DFT results

Co2FeSi (Fm-3m), +2.25% biaxial strain in the (001) plane, other dimensions held by DFT-HSE06 (remark: without LO-TO splitting) => ω_max(Γ) 298 1/cm
PtSn3S6Se2 (P3m1) by PET-OMat-S+D3(BJ) (machine-learned potential) (remark: without LO-TO splitting) => ω_max(Γ) 349 1/cm
LuNi2Si2 (I4/mmm), +2% uniaxial strain along [100], other dimensions held by DFT-r2SCAN (remark: without LO-TO splitting) => ω_max(Γ) 415 1/cm
Ga4P3Sb (Amm2) by PET-MAD-S 1.6+D3(BJ) (machine-learned potential) (remark: without LO-TO splitting) => ω_max(Γ) 362 1/cm